{"compound": "Cs2CaMgAs2", "space_group": "P-4m2", "method": "PET-OMat-S (machine-learned potential)", "lowest zone-centre optic mode frequency (negative when imaginary) [cm^-1]": 48.92}
{"compound": "In3AlSb2As2", "space_group": "C2", "system": "under 2 GPa pressure", "method": "DFT-PBEsol", "lowest zone-centre optic mode frequency (negative when imaginary) [cm^-1]": 40.89}
{"compound": "LaAgCuAl3", "space_group": "P-6m2", "method": "PET-MAD-S 1.6 (machine-learned potential)", "lowest zone-centre optic mode frequency (negative when imaginary) [cm^-1]": 101.8}
{"compound": "Ru2Si", "space_group": "Fm-3m", "method": "DFT (LDA)", "lowest zone-centre optic mode frequency (negative when imaginary) [cm^-1]": 196.8}
{"compound": "2H-NbSe2", "space_group": "P63/mmc", "system": "+4.5% biaxial strain in the (0001) plane", "method": "DFT (LDA)", "lowest zone-centre optic mode frequency (negative when imaginary) [cm^-1]": 11.23}
{"compound": "half-Heusler MgPtSb", "system": "biaxially strained by -1% in the (110) plane", "method": "DFT-HSE06", "lowest zone-centre optic mode frequency (negative when imaginary) [cm^-1]": 138.3}
{"compound": "Ca4N2Se", "space_group": "Cmcm", "method": "DFT-r2SCAN", "lowest zone-centre optic mode frequency (negative when imaginary) [cm^-1]": 77.55, "lattice thermal conductivity (κxx + κyy + κzz)/3 at 300 K [W/mK]": 2.801, "mean κ_lat of the monoisotopic crystal at T = 300 K [W/mK]": 2.827}
{"compound": "Ti2ZnGe3", "space_group": "Amm2", "system": "-1% biaxial strain in the (100) plane", "method": "PET-OMAD-S (machine-learned potential)", "lowest zone-centre optic mode frequency (negative when imaginary) [cm^-1]": 89.56}
{"compound": "MgCd3SeTe3", "space_group": "Pm", "system": "on the lattice of MgCd3STe3", "method": "DFT-PBEsol", "lowest zone-centre optic mode frequency (negative when imaginary) [cm^-1]": 23.55}
{"compound": "CsMg4Sb3", "space_group": "P4/mmm", "method": "MACE-MPA-0 (machine-learned potential)", "lowest zone-centre optic mode frequency (negative when imaginary) [cm^-1]": 37.70}
{"compound": "δ-Ga2O3", "system": "under 4.5 GPa pressure", "method": "DFT-PBEsol", "lowest zone-centre optic mode frequency (negative when imaginary) [cm^-1]": 142.3, "mean clamped-ion dielectric constant": 4.259, "directionally averaged long-wavelength refractive index": 2.064, "optical anisotropy Δn (ne − no)": 0.000, "observed": "Ga2O3 (C2/m) at ambient pressure: electronic permittivity = 3.7 (from n squared), refractive index = 1.93"}
{"compound": "Cd3Hg3S2Se4", "space_group": "P-3m1", "system": "constrained to the Cd3Sn3S2Se4 lattice", "method": "DFT-r2SCAN", "lowest zone-centre optic mode frequency (negative when imaginary) [cm^-1]": -101.4}
{"compound": "FeRuRhGe", "space_group": "F-43m", "method": "DFT-PBEsol", "lowest zone-centre optic mode frequency (negative when imaginary) [cm^-1]": 192.7}
{"compound": "Rb2SCl6", "space_group": "Fm-3m", "system": "+1% uniaxial strain along [111], other dimensions held", "method": "DFT-PBEsol", "lowest zone-centre optic mode frequency (negative when imaginary) [cm^-1]": 50.53, "mean clamped-ion dielectric constant": 3.694, "directionally averaged long-wavelength refractive index": 1.922, "optical anisotropy Δn (ne − no)": -0.010}
{"compound": "CdZrAg", "space_group": "P63/mmc", "method": "DFT-HSE06", "lowest zone-centre optic mode frequency (negative when imaginary) [cm^-1]": 46.54}
{"compound": "K3MgCdBiO6", "space_group": "C2", "system": "constrained to the K3MgCoBiO6 lattice", "method": "DFT-PBEsol", "lowest zone-centre optic mode frequency (negative when imaginary) [cm^-1]": 96.30}